NaLaW2O8 in I-4, gap: HSE06, wavelength: 589, thickness: 500 / r²SCAN with independent particles and HSE06's gap, where absorption reaches 1 per μm (remark: by direct transitions alone, 0.11 eV above the indirect gap) / photon energy at which the absorption coefficient reaches 1 μm⁻¹ 5.82 eV